Simulation summary

crystal	space group	system	theory	remark	result
strontium fluoroberyllate	P2$_{1}$/c	(010) face, outermost layer SrF, subsurface F, from the bulk band edges	r²SCAN	-	ionization potential 7.89 eV
Sc2Al	P63/mmc	(0001) surface, ending in half a plane of Sc over ScAl	r²SCAN	-	magnetic moment within the atomic spheres of the uppermost Sc atoms 0.56 μ_B
K$_{2}$Fe(SO$_{4}$)F$_{3}$	Pbcn	(010) face, outermost layer 2 O, subsurface S, 2 O, 2 K, F and 2 F	r2SCAN+U	-	E$_{surf}$ 0.41 J m⁻²
FeSb2O6	P42/mnm	(100) surface, ending in 3 O over FeSb2	r²SCAN	-	E$_{surf}$ 1.28 J m⁻²
Magnéli phase V$_{8}$O$_{15}$	-	(011) face, outermost layer O, subsurface O and 2 O	r²SCAN	-	electron work function 4.87 eV
TiSi$_{2}$O$_{6}$	C2/c	fluorine atom occupying an oxygen lattice site (F$_{O}$), Wyckoff site 8f, x = 0.14, y = 0.24, z = 0.22	r2SCAN with HSE06 band edges	further charges may be stable	300 K emission peak width (FWHM) for capture of a VBM hole by the 0 charge state 0.69 eV
LiSi2N3	Cmc21	Si vacancy	HSE	-	ε(-3/-4) − E$_{v}$ 3.66 eV; E$_{c}$ − ε(-3/-4) 2.85 eV
Sm$_{3}$InS$_{6}$	Pnnm	(110) face, outermost layer S, subsurface In (out of In$_{2}$S$_{2}$) and S, from the bulk band edges	HSE	4f levels left out	electron affinity (EA) 4.56 eV
BeCdSi$_{2}$P$_{4}$	I$\bar{4}$	silicon-on-beryllium antisite (Si$_{Be}$), in the growth environment that most promotes this defect	r2SCAN with HSE06 band edges	further charges may be stable	defect formation energy ΔH$_{D}$,q (q = +2, E$_{F}$ = E$_{V}$) -1.38 eV; defect formation energy ΔH$_{D}$,q (q = +1, E$_{F}$ = E$_{V}$) -0.17 eV; defect formation energy ΔH$_{D}$,q (q = 0, E$_{F}$ = E$_{V}$) 1.51 eV
CsErS$_{2}$	P6$_{3}$/mmc	cesium vacancy diffusion, ion charge: 1, path: the easiest	HSE06 on a learned potential's paths	-	diffusion energy barrier 0.48 eV
YbCd	Pm-3m	-	r²SCAN	-	calculated band gap with SOC 0.00 eV
Ta$_{4}$Rh$_{5}$	I4/mmm	(100) face, outermost layer a half layer of Ta$_{2}$Rh, subsurface 2 Rh	r²SCAN	-	outward displacement of the outermost Ta atoms relative to the slab centre -0.28 Å; outward displacement of the outermost Rh atoms relative to the slab centre -0.04 Å